Simulation summary

NbP (P-6m2) | DFT-PBEsol | electronic density of states near the Fermi level (within about 0.4 eV): 0.301 states/eV per atom
L10 NiFe, (110)-oriented surface, thickness t = 14.0 Å | DFT-PBEsol | net magnetization: 1.62 μ_B/atom
MoSSe (No. 44) | PBE+D3(BJ) | unit cell dimension a: 3.213 Å | b: 24.91 Å | unit cell dimension c: 5.553 Å | mass density: 6.188 g/cm3 | mean nearest-neighbour distance: 2.439 Å | mean spacing of neighbouring layers: 6.227 Å
Hf2V2GeSi (No. 99), molybdenum incorporated on the vanadium sublattice, 1-in-8 replacement | DFT-PBEsol | substitutional energy: 0.18 eV
tantalum oxide Ta2O5 (No. 65), fluorine incorporated on the oxygen sublattice (site 2 of 3), F doping level: 20% | DFT-PBE (remark: doubtful: the moment doesn't fit the electron count, so bands are partly filled on this k-mesh) | net spin magnetic moment per cell: 0.877 Bohr magnetons | maximum local spin moment: 0.528 Bohr magnetons
titanium niobium aluminum carbide TiNb3Al2C2 (No. 156), neutral carbon vacancy (next to 3 Nb and 3 Ti), 32-site supercell | optB88-vdW | electronic density of states near the Fermi level (within about 0.4 eV): 0.488 states/eV per atom
MgGeBr6 (No. 146) | PBE+D3(BJ) | heat of formation: -1.09 eV/atom
SrMg2CO, (11-20) film, about 8 Å thick (on the ordered crystal's own axes), with Ca for the outermost Sr | DFT-HSE06 (remark: doubtful: the step to a band edge, which was taken from another method's bands, may not hold here) | calculated minimum direct band gap: 0.174 eV
anatase TiO2 (I41/amd), (110) surface, 6.7 Å film | DFT-PBE | VBM depth below vacuum: 6.50 eV [experiment: TiO2 (anatase, I41/amd): ionisation energy 7.3 eV (valence band maximum relative to vacuum)]
tin lead telluride SnPb3Te4 (No. 221), neutral lead vacancy, 32-site supercell | DFT-PBEsol | mean outward relaxation of the nearest neighbours around the defect: -0.023 Å | maximum host-atom displacement: 0.051 Å
magnesium cadmium zinc oxide Mg6CdZnO8 (No. 10), neutral hydrogen at an interstitial site, 32-atom supercell, referenced to the pure elements | MACE-MPA-0+D3(BJ) (machine-learned potential) | E_form: 1.57 eV
silver iron gallium selenide AgFeGa4Se8 (No. 5), neutral selenium vacancy (site 2 of 4), 28-atom supercell, referenced to the pure elements | DFT-r2SCAN (remark: doubtful: it includes the strain energy of another functional's geometry) | E_form: 1.84 eV